PET-OMat-S (machine-learned potential) gives TiNiSi2 (P4/mmm) (+3% biaxial strain in the (001) plane, other dimensions held) (remark: without LO-TO splitting) a highest-frequency Γ mode without LO–TO splitting of 364 1/cm.
HSE06@PBE gives a two-dimensional crystal of PbO (at the lattice parameters of SnO) a calculated minimum vertical band gap of 3.721 eV.
r2SCAN gives SnCd₂SiO₆ (R3, #146) a mean atomic volume of 11.6 Å³/atom.
HSE06 gives AlInSc₂O₆ (R3, #146) (-2% isotropic strain within the (0001) plane) a calculated minimum vertical band gap of 5.900 eV.
PBE predicts that Pb₃Si₅ (Amm2, #38) (remark: doubtful: it includes the strain energy of another functional's geometry) has an E_f of 0.39 eV/atom.
LDA predicts that InGaP2 (P3m1) (+0.8% uniaxial strain along [0001]) has an average transverse strain of -0.166 %.
GFN1-xTB (tight binding) predicts that Ge₃Si (P6₃mc, #186) (-0.8% isotropic strain within the (0001) plane) has a mean atomic volume of 23.5 Å³/atom.
PBE gives a two-dimensional crystal of InBiMnTe₄ a magnetization M of 0.71 μ_B/atom.
r2SCANh gives AlScYN₃ (P3m1, #156) (at the lattice parameters of YScGaN₃) a calculated minimum vertical band gap of 2.642 eV.
r2SCAN gives PtGe₃Se₃Te (P4/mmm, #123) (uniaxially strained by +2% along [110]) a mean atomic volume of 21.7 Å³/atom.
PBEsol predicts that Li₅PO (F4̄3m, #216) has an E_f of -0.78 eV/atom.
mBJ gives TiHfSr₂O₆ (I4/m, #87) (remark: doubtful) a direction-averaged hole mass m_h (harmonic mean) of 2.232 m0.